DFT results

When Y8N7 (Fm-3m) is calculated with r²SCAN, the V/N is 15.8 Å³ per atom.